Simulation summary

compound & space group & functional & remark & heat of formation [eV atom⁻¹] & observed \\
\hline
trigonal GeAl2ZrO6 & P-3m1 & TM & - & -2.53 & - \\
K4SiGeP4 & I222 & SevenNet-0 (machine-learned potential) & - & -0.47 & - \\
orthorhombic GaAlBaSe4 & Ama2 & rev-vdW-DF2 & doubtful: it includes the strain energy of another functional's geometry & -1.21 & - \\
Zr2Pt2GaSb & I-42d & r2SCAN meta-GGA & - & -1.15 & - \\
TaNi2Si2 & I4/mmm & BLYP & - & -0.30 & - \\
hexagonal Ag3Pt & P63/mmc & HSE06 hybrid DFT & doubtful: it includes the strain energy of another functional's geometry & -0.01 & - \\
monoclinic WMgSe4 & P2/c & PET-OMat-S (machine-learned potential) & - & -0.43 & - \\
monoclinic Zn2CdBeSe4 & Cm & DFT (PBEsol) & - & -0.63 & - \\
tetragonal GaPdLaN & P4/nmm & optB88-vdW & - & -1.03 & - \\
cubic Na2KSb & Fm-3m & DFT-LDA & - & -0.49 & - \\
orthorhombic TaSi2 & Cmcm & PET-OMat-S (machine-learned potential) & - & -0.28 & TaSi2 (hexagonal, P6222): formation enthalpy -28.5 kcal/mol (298 K) \\
triclinic InLiNa2Br2Cl4 & P1 & DFT-LDA & - & -1.77 & - \\
chalcopyrite GaCuTe2 & - & DFT (PBEsol) & - & -0.24 & formation enthalpy -168.2 kJ/mol \\
CoAl5 & I4/mcm & SevenNet-l3i5 (machine-learned potential) & - & -0.34 & - \\
Ba3SrGe2S8 & Pm & r2SCAN+D3(BJ)-ATM & doubtful: it includes the strain energy of another functional's geometry & -1.78 & - \\
orthorhombic LaSbS2F2 & Pmn21 & SevenNet-l3i5+D3(BJ) (machine-learned potential) & - & -2.24 & - \\